Computed values

YWC2 [Pnma], (110) surface, 5.8 Å film by DFT-r2SCAN => work function 3.71 eV
NbCo4Cu [F-43m, No. 216], neutral antisite Co on the Cu sublattice, 24-atom cell by DFT-HSE06 => density of states within about 0.4 eV of the Fermi level 0.380 states/eV per atom, spin polarisation near the Fermi level -18.48 %, net spin moment of the cell 25.92 μB, largest spin moment on one atom 2.017 μB
InGaNAs [Cm], C substituting for N (next to 1 Ga and 3 In), 1 in 8 by DFT-PBEsol => density of states within about 0.4 eV of the Fermi level 0.190 states/eV per atom
SrBiO3 [R3], neutral Sr vacancy (site 2 of 2), 30-atom cell by DD-r2SCANH (remark: doubtful: the moment doesn't fit the electron count, so bands are partly filled on this k-mesh) => calculated widest gap near the Fermi level 1.184 eV, calculated gap between filled and empty levels 0.000 eV, net spin moment of the cell 1 μB, largest spin moment on one atom 0.152 μB
Mg2RuCoSb2 [C2/c, No. 15], neutral antisite Mg on the Co sublattice, 24-atom cell by DFT-HSE06 => density of states within about 0.4 eV of the Fermi level 0.270 states/eV per atom, spin polarisation near the Fermi level 24.53 %
CdSb2 [I4122, No. 98] by DFT-PBEsol => density of states within about 0.4 eV of the Fermi level 0.209 states/eV per atom
HfSn2S3Se3 [R3, No. 146], neutral Se vacancy defect, 36-atom cell by HSE06+D3(BJ) => calculated widest gap near the Fermi level 1.044 eV, calculated gap between filled and empty levels 0.000 eV
Pd12GaSb3 [P4/mmm, No. 123], neutral antisite Pd on the Sb sublattice (site 2 of 2), 32-atom cell by N12 => density of states within about 0.4 eV of the Fermi level 0.592 states/eV per atom
Sr2V2O7, (110) film, about 12 Å thick (on the ordered crystal's own axes), with Se for the outermost O by DFT-PBEsol => calculated smallest direct gap 2.121 eV
MgMnPd6 [I4mm], (100) surface, 9.7 Å film by DFT-r2SCAN => magnetic moment 0.67 μB per atom
MgScPdNi [F-43m], neutral Sc-on-Mg antisite, 32-atom cell, from the pure elements by DFT (LDA) (remark: doubtful: it includes the strain energy of another functional's geometry) => formation energy -0.55 eV
CuInHfSe4 [Imma, No. 74], neutral In vacancy defect, 28-atom cell by BEEF-vdW => calculated widest gap near the Fermi level 0.475 eV, calculated gap between filled and empty levels 0.000 eV
Ti2Ni [Fd-3m, No. 227], Ni-site As, 1 in 8 by SOGGA (remark: doubtful: it includes the strain energy of another functional's geometry) => substitution energy -1.33 eV
Sr2PtPd3 [R-3m, No. 166] by DFT-r2SCAN => density of states within about 0.4 eV of the Fermi level 0.419 states/eV per atom
Ga5AlN6 [C222, No. 21], neutral Ga vacancy defect (site 2 of 3), 24-atom cell by DFT-r2SCAN (remark: doubtful: the cell isn't fully relaxed) => net spin moment of the cell 3 μB, largest spin moment on one atom 0.602 μB
In2MnTeO8 [Cmmm], (010) surface, 10.4 Å film by r2SCAN+rVV10 => surface energy 0.83 J/m²
SrNi4SbAs2 [P4/mmm, No. 123], neutral H interstitial, 32-atom cell by DFT-PBEsol => density of states within about 0.4 eV of the Fermi level 0.644 states/eV per atom
FeCoNi4 [P3m1, No. 156] by PET-OMat-S (machine-learned potential) => formation energy 0.01 eV per atom
Sc6Sb5Se [C2/m, No. 12], (010) slab, 18.3 Å film by DFT-PBEsol => work function 4.22 eV
Mg2Cd2Se3Te [C2, No. 5], Cd-site Cu, 12.5% Cu by DFT (LDA) => net spin moment of the cell 0.939 μB, largest spin moment on one atom 0.274 μB
K2As3 [Fmmm], neutral K vacancy (8-fold site), 30-atom cell by DFT-r2SCAN => mean outward shift of the defect site's first shell of neighbours 0.033 Å, largest shift of a host atom 0.198 Å
Ti3MnCr4 [Im-3m, No. 229] by MACE-MPA-0 (machine-learned potential) => energy of mixing from Ti3Cr5 and Ti3Mn5 in the Im-3m structure 15.48 meV/atom, Poisson's ratio (Hill average) 0.341, longitudinal speed of sound in a polycrystal 5.582 km/s, transverse speed of sound in a polycrystal 2.741 km/s, elastic Debye temperature 385.3 K
Zn2Cl3Br [Pmm2, No. 25], Cl-site Se (site 3 of 3), 1 in 12 by DFT (LDA) => calculated gap between filled and empty levels 0.509 eV
La3Pt2In3 [P-62m, No. 189] by rMS-RPBEl => density of states within about 0.4 eV of the Fermi level 0.622 states/eV per atom
HfTiPd4O12 [C2/m] by GW (G0W0 from r2SCAN) => calculated band gap 1.99 eV
Sn2Ge9Si [P3m1], In substituting for Ge (site 7 of 9), 1 in 36 by DFT-r2SCAN (remark: doubtful) => substitution energy 0.43 eV
Hf2ZrSeTe5 [P3m1, No. 156], Hf-site Bi (next to 6 Te), 1 in 8 by rVV10 => substitution energy 2.61 eV
HfTe3 [P21/m, No. 11], Hf-site Na, 1 in 8 by r2SCAN+rVV10 => lattice constant a 5.920 Å, lattice constant b 3.896 Å, lattice constant c 10.39 Å, mean distance from the doped site to its 8 nearest neighbours 3.186 Å, change in volume per atom 2.287 %
Sr6AsP3 [Cm, No. 8] by PET-OMAD-S (machine-learned potential) => transverse speed of sound in a polycrystal 2.092 km/s, elastic Debye temperature 223.5 K
NbWIr3Co3 [Amm2], Ru substituting for Ir (site 1 of 2), 1 in 12 by MACE-MPA-0 (machine-learned potential) => substitution energy 0.39 eV
Pt2NiSi4 [R-3m, No. 166], (11-20) slab, 9.4 Å film by mBEEF (remark: doubtful: it includes the strain energy of another functional's geometry) => surface energy 1.35 J/m²
B2 NiMn [Pm-3m, No. 221] by HISS => density of states within about 0.4 eV of the Fermi level 0.121 states/eV per atom, spin polarisation near the Fermi level 99.71 %, largest spin moment on one atom 4.144 μB